Calculated properties

compound & space group & system & theory & remark & result \\
\hline
SSeZn$_{2}$ & - & 2D slab & HSE06 & doubtful & CBM depth below vacuum 4.6 eV \\
C54 titanium disilicide & Fddd, #70 & +1.5% uniaxial strain along [100] & r2SCAN & - & density of states N(E) averaged over approximately E$_{F}$ ± 0.2 eV 0.346 states/eV per atom \\
wurtzite germanium carbide & - & - & AM05 & doubtful: it includes the strain energy of another functional's geometry & ΔE$_{f}$ 0.4 eV per atom \\
InSbSe$_{3}$ & R3m, #160 & at 4 GPa & LDA & - & density of states N(E) averaged over approximately E$_{F}$ ± 0.2 eV 0.390 states/eV per atom \\
GeSe$_{2}$Sn & - & 2D slab, +2% uniaxial strain along a shortest lattice vector & LDA & doubtful & CBM depth below vacuum 3.9 eV \\
CuRu$_{7}$ & P4/mmm, #123 & - & LDA & - & volume 13 Å³ per atom \\
Al$_{2}$AsP & P3m1, #156 & +3% biaxial strain in the (10-10) plane & PBE+D3 & - & volume 23 Å³ per atom \\
AlBNP & P$\bar{6}$m2, #187 & -1% biaxial strain in the (0001) plane & HSE06@PBE & - & computed minimum direct band gap 0.758 eV \\
Bi$_{2}$GeS$_{2}$Te$_{2}$ & I$\bar{4}$m2, #119 & at 8 GPa & r2SCAN & - & volume 26 Å³ per atom \\
face-centered cubic platinum & - & - & SCAN & - & density of states N(E) averaged over approximately E$_{F}$ ± 0.2 eV 1.627 states/eV per atom; average Fermi velocity 4.746 10⁵ m/s \\
Li4In2PbSn & R-3m & on the lattice of Li4Cd2PbSn & PBE & - & mean nearest-neighbor separation 2.912 Å; mean distance between the indium site and the 14 closest atoms 3.135 Å \\
ilmenite-type lithium metaarsenate & - & +1.6% biaxial strain in the (0001) plane & HSE06@PBE & - & computed E$_{gap}$ 5.0 eV \\